Computed values

We ran rev-vdW-DF2 on the reaction Ir(MeCp)(chd)(g) + 9/4 CH3OH(g) → Ir(s) + 6 C2H4(g) + 9/4 CO(g) (chd: 1,3-cyclohexadiene) (remark: this method missed its lab check, putting depositions too far uphill) and found that its ΔE_el for the reaction is 4.10 eV, its reaction free energy at 200 °C with each gas at 1 bar is -0.40 eV, its reaction free energy at 300 °C with each gas at 1 bar is -1.23 eV and its reaction free energy at 400 °C with each gas at 1 bar is -2.05 eV. When the reaction MoOF4(g) + 5/2 SiH(CH3)3(g) → Mo(s) + 2 SiF(CH3)3(g) + 1/2 SiF4(g) + CO(g) + 5/2 H2(g) + 1/2 CH4(g) is calculated with r2SCAN+rVV10//rev-vdW-DF2 (remark: this method missed its lab check, putting depositions too far uphill), the ΔE_el for the reaction is -1.76 eV, the reaction free energy at 200 °C with each gas at 1 bar is -3.76 eV, the reaction free energy at 300 °C with each gas at 1 bar is -4.11 eV and the reaction free energy at 400 °C with each gas at 1 bar is -4.46 eV. When the reaction Ru(acac)2(CO)2(g) + 1/2 Si2H6(g) → RuSi(s) + 2 CH3CHO(g) + 2 C2H4(g) + 4 CO(g) + 1/2 H2(g) (acac: acetylacetonate) is calculated with optB88-vdW//rev-vdW-DF2 (remark: this method missed its lab check, putting depositions too far uphill), the ΔE_el for the reaction is 5.14 eV, the reaction free energy at 200 °C with each gas at 1 bar is -0.54 eV, the reaction free energy at 300 °C with each gas at 1 bar is -1.63 eV and the reaction free energy at 400 °C with each gas at 1 bar is -2.70 eV. We ran RPBE//rev-vdW-DF2 on the reaction Ru(cymene)(chd)(g) + 5 HCHO(g) → Ru(s) + 8 C2H2(g) + 5 CO(g) + 8 H2(g) (chd: 1,3-cyclohexadiene, cymene: p-cymene) (remark: this method missed its lab check, putting depositions too far uphill) and found that its ΔE_el for the reaction is 19.70 eV, its reaction free energy at 200 °C with each gas at 1 bar is 6.83 eV, its reaction free energy at 300 °C with each gas at 1 bar is 4.62 eV and its reaction free energy at 400 °C with each gas at 1 bar is 2.38 eV. When the reaction Rh(CH2CHCH2)(CO)2(g) + 5/2 HCHO(g) → Rh(s) + CH3CHCH2(g) + 9/2 CO(g) + 2 H2(g) is calculated with r2SCAN+rVV10//rev-vdW-DF2 (remark: this method missed its lab check, putting depositions too far uphill), the ΔE_el for the reaction is 1.85 eV, the reaction free energy at 200 °C with each gas at 1 bar is -1.14 eV, the reaction free energy at 300 °C with each gas at 1 bar is -1.67 eV and the reaction free energy at 400 °C with each gas at 1 bar is -2.19 eV. We ran rev-vdW-DF2 on the gas-to-solid reaction forming one NiSi2(s) from Ni(PF3)4(g) and 6 SiH2Cl2(g), with 4 SiHCl3(g), 4 PF3(g) and 4 H2(g) as by-products (remark: this method missed its lab check, putting depositions too far uphill) and found that its ΔE_el for the reaction is 0.34 eV, its reaction free energy at 200 °C with each gas at 1 bar is -3.00 eV, its reaction free energy at 300 °C with each gas at 1 bar is -3.60 eV and its reaction free energy at 400 °C with each gas at 1 bar is -4.21 eV. We ran rev-vdW-DF2 on the reaction Ta(N(CH3)2)5(g) + 4 SiH2I2(g) → TaSi2(s) + 2 SiI4(g) + 5 HCN(g) + 13/2 H2(g) + 5 CH4(g) (remark: this method missed its lab check, putting depositions too far uphill) and found that its ΔE_el for the reaction is 5.76 eV, its reaction free energy at 200 °C with each gas at 1 bar is -4.29 eV, its reaction free energy at 300 °C with each gas at 1 bar is -6.09 eV and its reaction free energy at 400 °C with each gas at 1 bar is -7.89 eV. When the W(C6H6)2(g)/Si2H6(g) process that deposits one formula unit of solid WSi2 and evolves 6 C2H2(g) and 3 H2(g) is calculated with r2SCAN+rVV10//rev-vdW-DF2 (remark: this method missed its lab check, putting depositions too far uphill), the ΔE_el for the reaction is 10.84 eV, the reaction free energy at 200 °C with each gas at 1 bar is 5.11 eV, the reaction free energy at 300 °C with each gas at 1 bar is 4.04 eV and the reaction free energy at 400 °C with each gas at 1 bar is 2.97 eV. When the reaction 23 Mo(s) + Mo(CH2CHCH2)4(g) → 12 Mo2C(s) + 10 H2(g) is calculated with r2SCAN+rVV10//rev-vdW-DF2 (remark: this method missed its lab check, putting depositions too far uphill), the ΔE_el for the reaction is -6.24 eV, the reaction free energy at 200 °C with each gas at 1 bar is -13.80 eV, the reaction free energy at 300 °C with each gas at 1 bar is -14.87 eV and the reaction free energy at 400 °C with each gas at 1 bar is -15.99 eV. When the reaction Sc(MeCp)3(g) + 3 Al(CH3CH(CH2)CH3)3(g) → Al3Sc(s) + 3 cyclo[C(CH2)CHCHCHCH](g) + 9 CH3C(CH2)CH3(g) + 6 H2(g) is calculated with r2SCAN+rVV10//rev-vdW-DF2 (remark: this method missed its lab check, putting depositions too far uphill), the ΔE_el for the reaction is 13.11 eV, the reaction free energy at 200 °C with each gas at 1 bar is 1.58 eV, the reaction free energy at 300 °C with each gas at 1 bar is -0.44 eV and the reaction free energy at 400 °C with each gas at 1 bar is -2.47 eV. When the reaction Co(acac)2(g) + 2 SiH4(g) → CoSi2(s) + CH3CHCHC(CH3)O(g) + CH3CCH(g) + HCHO(g) + CO(g) + 3 H2(g) + H2O(g) (acac: acetylacetonate) is calculated with r2SCAN+rVV10//rev-vdW-DF2 (remark: this method missed its lab check, putting depositions too far uphill), the ΔE_el for the reaction is 3.07 eV, the reaction free energy at 200 °C with each gas at 1 bar is -0.73 eV, the reaction free energy at 300 °C with each gas at 1 bar is -1.46 eV and the reaction free energy at 400 °C with each gas at 1 bar is -2.20 eV. We ran optB88-vdW//rev-vdW-DF2 on the reaction TiCl4(g) + 2 SiCl4(g) + 6 H2(g) → TiSi2(s) + 12 HCl(g) (remark: this method missed its lab check, putting depositions too far uphill) and found that its ΔE_el for the reaction is 9.89 eV, its reaction free energy at 200 °C with each gas at 1 bar is 7.62 eV, its reaction free energy at 300 °C with each gas at 1 bar is 7.14 eV and its reaction free energy at 400 °C with each gas at 1 bar is 6.67 eV.